## Se4O9 (R-3)
HSE06+D3(BJ) results
calculated energy band gap: 3.12 eV

## Ga2Al2As3Bi (R3m)
PET-OMAD-S (machine-learned potential) results
Hill-averaged shear modulus GH: 29.33 GPa
Young's modulus (Voigt–Reuss–Hill average): 75.21 GPa
elastic stiffness coefficient c11: 99.65 GPa
elastic stiffness coefficient c12: 38.08 GPa
elastic stiffness coefficient c13: 31.79 GPa
elastic stiffness coefficient c33: 115.1 GPa

## NbW4 (I4/m)
PBEsol results
V/N: 16.0 A^3/atom

## In2GaAl2Sb5 (Imm2)
LDA results
calculated energy band gap: 0.39 eV

## Sc2AlN3 (I4/mmm), +2.25% uniaxial strain along [001], other dimensions held
GAM results
frequency of the lowest Γ-point optical mode (negative values denote imaginary frequencies): -81.78 cm⁻¹

## Sr3NbSn2O9 (P-3m1), on the lattice of Ba3NbSn2O9
PBEsol results
DOS within ~0.4 eV of EF: 0.222 states/eV per atom

## MoWO5 (Amm2)
r2SCAN-L results
DOS within ~0.2 eV of EF: 0.317 states/eV per atom

## LiAgO2 (C2/m)
HSE06 results
ΔEf: -0.66 eV atom⁻¹

## MgPbP2 (I-42d)
GAM results
bulk modulus: 48 GPa

## Ta2ZnAl (Amm2)
HSE06 results
frequency of the lowest Γ-point optical mode (negative values denote imaginary frequencies): 77.32 cm⁻¹

## Ti2InS (R3m)
SOGGA11 results
V/N: 18.6 A^3/atom

## HfSn2S5Se (Cm)
r2SCAN+D3(BJ) results
lattice constant a: 13.63 Å
b-axis lattice constant: 3.670 Å
length of lattice vector c: 8.805 Å
mass density: 5.129 g/cm3
average nearest-neighbor distance: 2.564 Å
β angle of the conventional unit cell: 105.6 degrees